Computed values

Calculations on a Zn atom (with a share of the trapped electrons; neighbours O at 1.94, 2.08 and 2.32 Å; H at 1.75 Å; nearest metal Ga at 2.53 Å; 1.33 Å from the defect) at an O vacancy holding one H (charge -1; as H on metal; the missing O was bonded to 1 In, 1 Ga and 2 Zn; nearest metals Zn at 1.3 Å, Ga at 1.9 Å, Zn at 1.9 Å, In at 2.6 Å and Ga at 3.2 Å) in amorphous InGaZnO₄ quenched at 3 K/ps with r2SCAN (remark: such values missed their lab check; a learned potential made the glass; it may ionize in a larger cell; metals trap two of the electrons, and in HSE06 such forms are almost never as stable as charge +1) yield a QCC C_Q for Zn-67 of -23.0 MHz and an EFG asymmetry parameter η of 0.32.